reaction PtF6(g) + 3 SiH3CH3(g) → PtSi(s) + 2 SiF3CH3(g) + 9/2 H2(g) + CH3(g) by rev-vdW-DF2 (remark: this method missed its lab check, putting depositions too far uphill) => reaction energy without zero-point or thermal corrections -16.08 eV, ΔrG at 200 °C, pi = 1 bar for every gas -18.11 eV, ΔrG at 300 °C, pi = 1 bar for every gas -18.49 eV, ΔrG at 400 °C, pi = 1 bar for every gas -18.88 eV
reaction Ru(C2H5)Cp(CO)2(g) + 19/3 O3(g) → Ru(s) + 7 CO2(g) + 2 CO(g) + 5 H2O(g) by r2SCAN+rVV10//rev-vdW-DF2 (remark: this method missed its lab check, putting depositions too far uphill) => reaction energy without zero-point or thermal corrections -48.75 eV, ΔrG at 200 °C, pi = 1 bar for every gas -53.01 eV, ΔrG at 300 °C, pi = 1 bar for every gas -53.93 eV, ΔrG at 400 °C, pi = 1 bar for every gas -54.84 eV
the reaction Rh(acac)(CO)2(g) + 3/2 CH3OH(g) → Rh(s) + 3/2 HCHO(g) + 3/2 C2H2(g) + 4 CO(g) + 7/2 H2(g), acac: acetylacetonate by RPBE//rev-vdW-DF2 (remark: this method missed its lab check, putting depositions too far uphill) => reaction energy without zero-point or thermal corrections 8.90 eV, ΔrG at 200 °C, pi = 1 bar for every gas 2.31 eV, ΔrG at 300 °C, pi = 1 bar for every gas 1.20 eV, ΔrG at 400 °C, pi = 1 bar for every gas 0.07 eV
the reaction Ir(CH2CHCH2)3(g) + 21 N2O(g) → Ir(s) + 9 CO2(g) + 9/2 H2(g) + 21 N2(g) + 3 H2O(g) by optB88-vdW//rev-vdW-DF2 (remark: this method missed its lab check, putting depositions too far uphill) => reaction energy without zero-point or thermal corrections -51.53 eV, ΔrG at 200 °C, pi = 1 bar for every gas -63.75 eV, ΔrG at 300 °C, pi = 1 bar for every gas -65.95 eV, ΔrG at 400 °C, pi = 1 bar for every gas -68.19 eV
reaction 3 Mo(CO)6(g) + 2 Si2Cl6(g) → Mo3Si(s) + 3 SiCl4(g) + 18 CO(g) by r2SCAN+rVV10//rev-vdW-DF2 (remark: this method missed its lab check, putting depositions too far uphill) => reaction energy without zero-point or thermal corrections 14.10 eV, ΔrG at 200 °C, pi = 1 bar for every gas 2.32 eV, ΔrG at 300 °C, pi = 1 bar for every gas 0.08 eV, ΔrG at 400 °C, pi = 1 bar for every gas -2.11 eV
reaction Ni(iPr-dad)2(g) + 2 SiH3CH3(g) → NiSi2(s) + 8/3 CH3C(CH2)NH2(g) + 4/3 CH2CNH(g) + 11/3 C2H4(g) + 10/3 H2(g), iPr-dad: 1,4-diisopropyl-1,4-diazabutadiene by RPBE//rev-vdW-DF2 (remark: this method missed its lab check, putting depositions too far uphill) => reaction energy without zero-point or thermal corrections 3.42 eV, ΔrG at 200 °C, pi = 1 bar for every gas -3.23 eV, ΔrG at 300 °C, pi = 1 bar for every gas -4.48 eV, ΔrG at 400 °C, pi = 1 bar for every gas -5.73 eV
reaction 6 AlH3(N(CH3)3)(g) + 1/2 [ScI3]2(g) → Al3Sc(s) + 3 AlI(g) + 6 N(CH3)3(g) + 9 H2(g) by RPBE//rev-vdW-DF2 (remark: this method missed its lab check, putting depositions too far uphill) => reaction energy without zero-point or thermal corrections 3.04 eV, ΔrG at 200 °C, pi = 1 bar for every gas -4.32 eV, ΔrG at 300 °C, pi = 1 bar for every gas -5.74 eV, ΔrG at 400 °C, pi = 1 bar for every gas -7.17 eV
reaction 1/2 [NiCl2]2(g) + 1/2 Si3H8(g) → NiSi(s) + 1/2 SiCl4(g) + 2 H2(g) by RPBE//rev-vdW-DF2 (remark: this method missed its lab check, putting depositions too far uphill) => reaction energy without zero-point or thermal corrections -3.04 eV, ΔrG at 200 °C, pi = 1 bar for every gas -3.54 eV, ΔrG at 300 °C, pi = 1 bar for every gas -3.63 eV, ΔrG at 400 °C, pi = 1 bar for every gas -3.72 eV